First-principles data

Q: What does HSE06 give for Be2Si5H10 in P-1?
A: The calculated band gap E_g is 3.20 eV.

Q: What does r2SCAN give for Fe2YLuLi2H12 in P-4m2?
A: The calculated band gap E_g is 2.18 eV.

Task: estimate the HSE06 result for GaZn2AgTe4 in I-42m.
Answer: calculated band gap E_g 1.66 eV

Task: estimate the HSEsol result for HgGe5Si2SbAs in Imm2.
Answer: calculated band gap E_g 0.00 eV